Computed values

According to r2SCAN, Cd substituting for In in InGa2AlAs4 (Pmm2) (1 in 4) (remark: doubtful) has a net spin magnetization integrated over the cell of 0.333 μ_B and a maximum site-projected spin moment of 0.048 μ_B.
According to r2SCAN, monoclinic ordered PtS$_{0.5}$Se$_{1.5}$ (Cm, no. 8) has a near-Fermi-level density of states (DOS, window half-width ≈ 0.4 eV) of 0.150 states/eV per atom.
According to HSE06, the (010) surface of La3PSe2 (C2/m) (12.7 Å film) has a calculated band gap of 0.00 eV.
At the HSE06 level, a neutral B vacancy (site 2 of 2) in Ta4B3Sn (P63/mmc) (48-atom cell, from the pure elements) (remark: doubtful: it includes the strain energy of another functional's geometry) shows a defect formation enthalpy ΔH$_f$ of 2.55 eV.
At the r2SCAN level, substitutional carbon on the nitrogen site (4-fold site) in tetragonal Hf$_4$N$_5$ (I4/m, no. 87) (1 in 20) shows a near-Fermi-level density of states (DOS, window half-width ≈ 0.4 eV) of 0.167 states/eV per atom.
At the PBEsol level, a neutral zinc monovacancy (site 1 of 5) in monoclinic MgZn$_5$S$_2$Se$_4$ (Cm, no. 8) (24-atom cell) (remark: doubtful) shows a net spin magnetization integrated over the cell of 0.267 μ_B and a maximum site-projected spin moment of 0.076 μ_B.
According to r2SCAN, scandium on a lattice site in bct protactinium (1 in 32) has a near-Fermi-level density of states (DOS, window half-width ≈ 0.4 eV) of 2.031 states/eV per atom.
According to rev-vdW-DF2, cubic ZrRuRhGa (F-43m, no. 216) (remark: doubtful: it includes the strain energy of another functional's geometry) has a formation energy from the elements of -0.77 eV/atom.
At the r2SCAN level, a thin (110)-oriented layer of Nb$_4$VC$_5$ (about 9 Å thick ({321} on the underlying cubic axes), with Mo for the outermost Nb) shows a near-Fermi-level density of states (DOS, window half-width ≈ 0.2 eV) of 0.452 states/eV per atom.
At the BLYP level, orthorhombic PdPtF$_8$ (Imm2, no. 44) (remark: doubtful: the cell and its end members may not have kept one structure) shows a PdF$_4$–PtF$_4$ mixing energy (I41md endmembers as reference) of -13.75 meV/atom.
According to PBEsol, a neutral tin monovacancy in tetragonal Na$_2$MnSnSe$_4$ (I-4, no. 82) (32-atom cell) has a net spin magnetization integrated over the cell of 0.000 μ_B and a maximum site-projected spin moment of 3.410 μ_B.
At the r2SCAN level, a neutral sodium monovacancy (next to 2 F and 5 O) in triclinic Na$_2$SVO$_4$F$_3$ (P-1, no. 2) (44-atom cell, from the pure elements) shows a defect formation enthalpy ΔH$_f$ of 3.66 eV.